DFT results

Neutral H in an interstitial position (H(i)) in zinc blende BeSe (F-43m) (54-site supercell) was studied in PBEsol (remark: doubtful: the moment doesn't fit the electron count, so bands are partly filled on this k-mesh), where its cell spin magnetic moment equals 0.750 μ_B and its largest on-site spin moment equals 0.124 μ_B. Within r²SCAN+D3(BJ), a neutral V vacancy in CsVBr3 (P63/mmc) (30-atom cell) (remark: not the ground state) is found to have a cell spin magnetic moment of 13 μ_B and a largest on-site spin moment of 2.416 μ_B. A Pb-on-Co substitution (Pb(Co)) in Co1 K1 O2 (Cmme) (sublattice concentration 1/8) was studied in r²SCAN, where its cell spin magnetic moment equals 3 μ_B and its largest on-site spin moment equals 2.572 μ_B. A Bi-on-Mo substitution (Bi(Mo)) (next to 6 Se) in Mo1 Se1 Te1 (P-6m2) (sublattice concentration 1/8) was studied in rev-vdW-DF2 (remark: doubtful), where its cell spin magnetic moment equals 0.925 μ_B and its largest on-site spin moment equals 0.207 μ_B. A neutral missing Cd atom (v(Cd)) in wurtzite CdSe (P63mc) (36-site supercell) was studied in PBE+D3 (remark: doubtful), where its cell spin magnetic moment equals 0.499 μ_B and its largest on-site spin moment equals 0.099 μ_B. A neutral missing Si atom (v(Si)) (site 1 of 3) in C2 Hf1 Si1 (P3m1) (36-site supercell) was studied in PBEsol (remark: doubtful: the moment doesn't fit the electron count, so bands are partly filled on this k-mesh), where its cell spin magnetic moment equals 1.269 μ_B and its largest on-site spin moment equals 0.121 μ_B. A neutral missing Mo atom (v(Mo)) (next to 3 S and 3 Se) in ordered MoS0.5Se1.5 (P3m1) (24-site supercell) was studied in PBE+D3(BJ) (remark: doubtful), where its cell spin magnetic moment equals 0.376 μ_B and its largest on-site spin moment equals 0.081 μ_B. Cd substituting for B in calcite-type GaBO3 (R-3c) (1 in 8) was studied in PBE, where its cell spin magnetic moment equals 1 μ_B and its largest on-site spin moment equals 0.186 μ_B. Within HSE06, a neutral missing Cr atom (v(Cr)) (7-fold site) in Au1 Cr2 Fe1 Te6 (R3) (30-site supercell) is found to have a cell spin magnetic moment of 21.62 μ_B and a largest on-site spin moment of 3.525 μ_B. Within r²SCAN, a neutral Ni vacancy in HfCoNiSi2 (I-4m2) (25-atom cell) (remark: doubtful) is found to have a cell spin magnetic moment of 2.943 μ_B. Within PBEsol, a Ge-on-P substitution (Ge(P)) (8-fold site) in P4 Sr3 (Cc) (sublattice concentration 1/16) (remark: doubtful) is found to have a cell spin magnetic moment of 0.926 μ_B. Within PBEsol, a Sn-on-As substitution (Sn(As)) in ordered K1.5Li1.5P0.5As0.5 (R3m) (sublattice concentration 1/4) is found to have a cell spin magnetic moment of 1 μ_B and a largest on-site spin moment of 0.253 μ_B.